cubic Li2S, (110) facet, film thickness 6.1 Å | DFT (PBEsol) | calculated direct gap E_g,dir 3.260 eV
Rb2SiBrI5 (I4mm), (100) surface, 11.8 Å film | DFT (PBEsol) | surface formation energy 0.1 J/m²
α′-FeCo, (110) facet, film thickness 4.0 Å | r2SCAN meta-GGA (remark: doubtful: it includes the strain energy of another functional's geometry) | surface formation energy 2.7 J/m²
ordered AgBr0.25Cl0.25I0.5 (I4mm) | PBE+D3 (remark: doubtful: it includes the strain energy of another functional's geometry) | formation enthalpy -0.4 eV/atom
diamond-cubic Ge (Fd-3m), (111) surface, 16.4 Å film, hydrogen-capped | PBE+rVV10L (remark: doubtful: it includes the strain energy of another functional's geometry) | E_surf with the bulk solid and H2 molecules as reference states 0.408 J/m²
w-AlN, (11-20) facet, film thickness 9.4 Å | r2SCAN meta-GGA | conduction band minimum below the vacuum level 2.6 eV; vs experiment: AlN (wurtzite, P63mc): electron affinity 1.9 eV (298 K)
Pt3PO4F3 (R3) | DFT (PBE) | a 11.57 Å | c 4.687 Å
VSnS4 (P2/m), sheet, 1 layer | r2SCAN meta-GGA | near-Fermi-level density of states (DOS, window half-width ≈ 0.2 eV) 0.327 states/eV per atom | DOS spin polarization near E_F 82.74 % | largest atomic spin magnetic moment 1.052 μB
WNbSe3Te (P3m1), neutral interstitial copper, 24 atoms/cell | DFT (PBE) | near-Fermi-level density of states (DOS, window half-width ≈ 0.4 eV) 0.390 states/eV per atom
ordered SrCaSi0.5Ge0.5 (Pmn21), (100) facet, film thickness 9.8 Å | PET-OMAD-S+D3(BJ) (machine-learned potential) | surface formation energy 1.0 J/m²
hexagonal GeO2, (0001) facet, film thickness 7.6 Å | PBE+D3 | conduction band minimum below the vacuum level 5.3 eV
Pt (Fm-3m), (001) surface, 3.9 Å film | r2SCAN+SOC | workfunction 5.8 eV; vs experiment: Pt (fcc, Fm-3m): work function 5.6 eV
WZrC2 (P-6m2), (11-20) facet, film thickness 9.1 Å | DFT (PBE) | workfunction 3.4 eV
ordered Zr0.25Hf0.75O2 (Cmmm), (010) facet, film thickness 10.4 Å | HSE06@PBE | conduction band minimum below the vacuum level 3.6 eV
rock salt HfC, (110) facet, film thickness 19.4 Å | DFT (PBE) (remark: doubtful: it includes the strain energy of another functional's geometry) | surface formation energy 3.7 J/m²; vs experiment: HfC (phase not stated): mean surface energy 2.13 J/m² (1723 K, multiphase equilibrium)
Re2C (P63/mmc) | r2SCAN meta-GGA | near-Fermi-level density of states (DOS, window half-width ≈ 0.4 eV) 0.241 states/eV per atom
LiBi (P4/mmm), (110) surface, 9.4 Å film | DFT-LDA (remark: doubtful: it includes the strain energy of another functional's geometry) | surface formation energy 0.6 J/m²
ScTe2Sb3Se (R3m), (11-20) surface, 8.3 Å film | DFT (PBE) | nearest-neighbor distance averaged over all atoms 2.776 Å | slab thickness between the outermost nuclei 9.109 Å | minimum nearest-neighbour distance 2.632 Å
Cd6TeS3Se2 (Cm), neutral vacancy on the cadmium sublattice (site 6 of 6), 36 atoms/cell | r2SCAN meta-GGA | average outward relaxation of the first-neighbor shell around the defect -0.066 Å | largest displacement of a host atom 0.175 Å
ordered PbS0.75Se0.25 (R-3m), neutral selenium on the sulfur site (site 1 of 2), relative to the pure elements, supercell of 32 atoms | DFT (PBEsol) | E_f 0.1 eV
ordered BaZr0.5Ti0.5O3 (Fm-3m), niobium substitutional on titanium, site fraction 1/4 | DFT (PBEsol) (remark: doubtful) | total spin moment per cell 0.294 μB | largest atomic spin magnetic moment 0.050 μB
CsBC7 (Amm2), neutral interstitial oxygen, 36 atoms/cell | PBE+D3(BJ) (remark: doubtful: the moment doesn't fit the electron count, so bands are partly filled on this k-mesh) | total spin moment per cell 1.111 μB | largest atomic spin magnetic moment 0.858 μB
ordered Sc0.75In0.25N (R-3m), (11-20) facet, film thickness 6.4 Å | DFT (PBEsol) | nearest-neighbor distance averaged over all atoms 2.083 Å | slab thickness between the outermost nuclei 4.804 Å | minimum nearest-neighbour distance 2.043 Å
CuCo (P-6m2), (11-20) facet, film thickness 8.6 Å | DFT (PBEsol) (remark: doubtful) | DOS spin polarization near E_F -60.70 %
Al6P5As (Pmm2), neutral P vacancy (site 2 of 3), 24-atom cell | DFT-LDA | total spin moment per cell 0.943 μB | largest atomic spin magnetic moment 0.056 μB
AuCuSn2 (P312) | r2SCAN meta-GGA | a 7.359 Å | c 5.327 Å
ordered In0.2Ga0.8P (Imm2), (100) facet, film thickness 4.0 Å | DFT (PBE) | calculated energy gap 1.9 eV
SnBa2 (Pnma), (010) facet, film thickness 11.1 Å | MACE-MPA-0 (machine-learned potential) | surface formation energy 0.4 J/m²
4H-GeC, nitrogen substitutional on carbon (site 2 of 2), -2% equibiaxial strain parallel to (0001), N doping level 6.25% | DFT (PBEsol) | a 3.157 Å | c 10.63 Å | ⟨d_NN⟩ (dopant site, 4-fold coordination) 1.995 Å | change in average atomic volume 0.142 %
ordered In0.25Ga0.25Al0.5Sb (Cm) | DFT-LDA | calculated energy gap 0.3 eV
fcc Au, (001) facet, film thickness 4.1 Å | optB88-vdW | surface formation energy 1.2 J/m²; vs experiment: Au (Fm-3m): mean surface energy 1.4 J/m² (solid-vapor)
ScRbO2 (R-3m), (11-20) facet, film thickness 6.4 Å | DFT-LDA | nearest-neighbor distance averaged over all atoms 2.180 Å | slab thickness between the outermost nuclei 5.702 Å | minimum nearest-neighbour distance 1.938 Å